First-principles data

Calculations on gaseous NbO2F⁺ (doublet, cation of: fluorodioxoniobium) with ωB97X-D3(BJ) yield a highest Hirshfeld spin population on one O atom of 0.89 and a Hirshfeld spin population on the F atom of -0.01. Calculations on gaseous WO2H2⁺ (doublet, cation of: dihydridodioxotungsten) with ωB97X-D3(BJ) yield a highest Hirshfeld spin population on one O atom of 0.86 and a Hirshfeld spin population on each H atom of 0.00.